First-principles data

PBE gives GaAlP2 in P-4m2 (+1% biaxial strain in the (001) plane) a static dielectric constant of 11.8.
PBE+U gives CoV2O5 in Cc a magnetic moment of 0.62 μB/atom.
PBE predicts that Ga7YP8 in P3m1 has a hole effective mass (harmonic mean over directions) of 0.309 m_e.
LDA gives Mg2PtCd in P63/mmc an atomic volume of 18.5 Å³/atom.
PBE+D3(BJ) gives ordered AlSe0.75S0.25 in P3m1 ([11-20] axis strained uniaxially by +1%) a ⟨ε_⊥⟩ of -0.227 %.
MACE-MPA-0 (machine-learned potential) predicts that Ni8GeSi7 in Cm (-1.5% biaxial strain in the (001) plane) has a strain energy of 3.611 meV/atom and an average of the two in-plane principal stresses (tension taken as positive) of -3.190 GPa.
r2SCAN gives Pt3Ni4Ge3Si in P3m1 a heat of formation of -0.31 eV per atom.
PBEsol predicts that Ni2Cu5 in C2/m (+3.6% biaxial strain in the (001) plane, other dimensions held) has a mean nearest-neighbor separation of 2.514 Å, a shortest Cu nearest-neighbour distance of 2.512 Å and a distance from Cu to its farthest first-shell neighbor of 2.592 Å.
r2SCAN predicts that h-MgO (remark: doubtful: it includes the strain energy of another functional's geometry) has an E − E_rocksalt of 63.45 meV/atom.
PBEsol gives cotunnite (PbCl2) in Pnma ([100] axis strained uniaxially by +1.6%) (remark: without LO-TO splitting) a highest phonon wavenumber at q = 0 (without LO–TO splitting) of 220 cm^-1.
PBE+D3(BJ) gives AgO2 in Cmcm a D(E) averaged from about 0.2 eV below to about 0.2 eV above E_F of 0.713 states/eV per atom.
PW91 gives CdMnSe2 in R3m an atomic volume of 27.7 Å³/atom.
PBEsol gives LiC6 in P6/mmm a D(E) averaged from about 0.2 eV below to about 0.2 eV above E_F of 0.159 states/eV per atom.
PET-OMat-S (machine-learned potential) gives TiTaAl4 in F222 an atomic volume of 16.6 Å³/atom.
EAM (force field) predicts that PdFe5 in P-6m2 has a softest optical mode frequency at q = 0 (negative if unstable) of 47.42 cm^-1.
PBE gives AlBN2 in Cm ((001)-plane biaxial strain: -1%) an atomic volume of 8.7 Å³/atom.
LAK predicts that Ti2NbMoS8 in C2/m has a calculated band gap of 0.00 eV.
PBEsol predicts that Li3As in P6_3/mmc has a bulk modulus K of 36 GPa.
PBEsol gives ordered VW0.5Mo0.5 in Fm-3m an a-axis length of 6.082 Å, a ρ_calc of 11.27 g/cm3 and a mean nearest-neighbor separation of 2.633 Å.
GFN1-xTB (tight binding) predicts that ordered Ge0.75Sn0.25 in P-4m2 has a G_VRH of 26.93 GPa, a modulus of elasticity (Hill average) of 71.48 GPa, an elastic modulus C11 of 106.5 GPa, an elastic modulus C12 of 45.21 GPa, an elastic modulus C13 of 55.80 GPa and an elastic modulus C33 of 93.51 GPa.
PBEsol gives W3MoO12 in Pmm2 (-3% uniaxial strain along [010]) (remark: doubtful) a strain energy of 8.645 meV/atom.
PBE gives ZrSi3C2Ge2 in P3m1 an atomic volume of 15.3 Å³/atom.
PBE gives Nb4V2BC4 in C2/m an a-axis length of 5.457 Å, a b of 9.252 Å, a cell length c of 5.461 Å and a β (conventional cell) of 110.2 deg.
AM05 gives La3Ti2AlO9 in P-3m1 a D(E) averaged from about 0.4 eV below to about 0.4 eV above E_F of 0.387 states/eV per atom and a maximum spin magnetic moment on a single atom of 0.001 μ_B.